formula & symmetry & case & functional & remark & result \\
\hline
tetragonal ordered LiIn0.5Ga0.5O2 & I-4 & under 12 GPa pressure & DFT-LDA & - & atomic volume 10.4 Å³ per atom \\
tetragonal NbAu2 & I4/mmm & - & DFT (PBEsol) & doubtful: the cell is unstable against strain in DFT & elastic stiffness constant C11 188.7 GPa; elastic stiffness constant C12 229.8 GPa; elastic stiffness constant C13 172.9 GPa; elastic stiffness constant C33 283.3 GPa; elastic stiffness constant C44 98.71 GPa \\
orthorhombic NaLiPd3O4 & Imm2 & - & DFT (PBEsol) & doubtful: the cell and its end members may not have kept one structure & mixing energy relative to Na2Pd3O4 and Li2Pd3O4 in the Immm structure 7.666 meV/atom \\
trigonal Cd2MgS2Te & P3m1 & - & DFT (PBEsol) & - & polycrystalline shear modulus in the Voigt-Reuss-Hill approximation 15.44 GPa; polycrystalline Young's modulus (Hill) 41.99 GPa; elastic stiffness constant C11 76.85 GPa; elastic stiffness constant C12 38.75 GPa; elastic stiffness constant C13 34.30 GPa; elastic stiffness constant C33 81.53 GPa \\